Simulation summary

We ran r2SCAN meta-GGA on SnInNi$_2$ (Pmm2) and found that its electrons per atom (filled shells, Sn 5s) is 1.5, its band centre from the Fermi level (filled shells, Sn 5s) is -7.86 eV, its electrons per atom (filled shells, Sn 5p) is 2.6 and its band centre from the Fermi level (filled shells, Sn 5p) is -3.75 eV.
When Pt$_{12}$FeMg$_3$ (P4/mmm) is calculated with r2SCAN meta-GGA, the electrons per atom (filled shells, Fe 3d) is 6.4, the band centre from the Fermi level (filled shells, Fe 3d) is -4.12 eV, the electrons per atom (filled shells, Pt 5d) is 9.0 and the band centre from the Fermi level (filled shells, Pt 5d) is -3.42 eV.
When alpha-GaO(OH) (Pnma) is calculated with r2SCAN meta-GGA, the electrons per atom (filled shells, Ga 4s) is 0.5, the band centre from the valence band top (filled shells, Ga 4s) is -5.41 eV, the electrons per atom (filled shells, Ga 4p) is 0.8, the band centre from the valence band top (filled shells, Ga 4p) is -3.33 eV, the electrons per atom (filled shells, O 2p) is 5.0 and the band centre from the valence band top (filled shells, O 2p) is -2.40 eV.
We ran r2SCAN+U on the thallium gadolinium copper fluoride TlGdCu₂F₈ (I422) and found that its electrons per atom (filled shells, Gd 4f) is 7.0, its band centre from the valence band top (filled shells, Gd 4f) is -2.41 eV, its electrons per atom (filled shells, Cu 3d) is 9.1, its band centre from the valence band top (filled shells, Cu 3d) is -3.49 eV, its electrons per atom (filled shells, F 2p) is 5.6 and its band centre from the valence band top (filled shells, F 2p) is -3.29 eV.
When Os$_2$Pu (Fd$\bar{3}$m) is calculated with r2SCAN meta-GGA, the electrons per atom (filled shells, Pu 6d) is 2.6, the band centre from the Fermi level (filled shells, Pu 6d) is -3.21 eV, the electrons per atom (filled shells, Pu 5f) is 5.3, the band centre from the Fermi level (filled shells, Pu 5f) is -1.27 eV, the electrons per atom (filled shells, Os 5d) is 6.8 and the band centre from the Fermi level (filled shells, Os 5d) is -3.08 eV.
We ran r2SCAN+U+rVV10 on CuCs$_2$Br$_2$Cl$_2$ (Cmce) and found that its electrons per atom (filled shells, Cs 5p) is 6.0, its band centre from the valence band top (filled shells, Cs 5p) is -6.51 eV, its electrons per atom (filled shells, Cu 3d) is 9.4, its band centre from the valence band top (filled shells, Cu 3d) is -3.26 eV, its electrons per atom (filled shells, Br 4p) is 5.6 and its band centre from the valence band top (filled shells, Br 4p) is -1.12 eV.
We ran r2SCAN+rVV10 on C$_{16}$H$_{12}$N$_3$O$_4$Re (P$\bar{1}$) and found that its electrons per atom (filled shells, C 2p) is 2.6, its band centre from the valence band top (filled shells, C 2p) is -5.53 eV, its electrons per atom (filled shells, O 2p) is 4.5 and its band centre from the valence band top (filled shells, O 2p) is -5.15 eV.
We ran r2SCAN meta-GGA on AgScSi2O6 (C2/c) and found that its electrons per atom (filled shells, O 2p) is 5.1 and its band centre from the valence band top (filled shells, O 2p) is -3.63 eV.
When C₂H₉AgN₂O₂ (P2₁/c) is calculated with r2SCAN+rVV10, the electrons per atom (filled shells, Ag 4d) is 9.8, the band centre from the valence band top (filled shells, Ag 4d) is -2.90 eV, the electrons per atom (filled shells, C 2p) is 2.5, the band centre from the valence band top (filled shells, C 2p) is -5.80 eV, the electrons per atom (filled shells, O 2p) is 4.7 and the band centre from the valence band top (filled shells, O 2p) is -3.65 eV.
When Np$_2$SrS$_5$ (P2$_1$/c) is calculated with r2SCAN meta-GGA, the electrons per atom (filled shells, Np 6d) is 2.3, the electrons per atom (filled shells, Np 5f) is 3.9, the band centre from the valence band top (filled shells, Np 5f) is -0.96 eV, the electrons per atom (filled shells, S 3p) is 4.6 and the band centre from the valence band top (filled shells, S 3p) is -2.31 eV.
We ran r2SCAN meta-GGA on Cr$_2$MnCoSe$_6$ (R3) and found that its electrons per atom (filled shells, Co 3d) is 7.7, its band centre from the Fermi level (filled shells, Co 3d) is -1.65 eV, its electrons per atom (filled shells, Mn 3d) is 5.3, its band centre from the Fermi level (filled shells, Mn 3d) is -3.44 eV, its electrons per atom (filled shells, Cr 3d) is 4.8 and its band centre from the Fermi level (filled shells, Cr 3d) is -2.42 eV.
We ran r2SCAN meta-GGA on Y$_2$K$_5$Si$_4$O$_{13}$F (P2$_1$/m) and found that its electrons per atom (filled shells, K 3p) is 6.0, its band centre from the valence band top (filled shells, K 3p) is -11.86 eV, its electrons per atom (filled shells, Y 4d) is 1.2, its band centre from the valence band top (filled shells, Y 4d) is -2.73 eV, its electrons per atom (filled shells, Si 3p) is 0.9 and its band centre from the valence band top (filled shells, Si 3p) is -3.92 eV.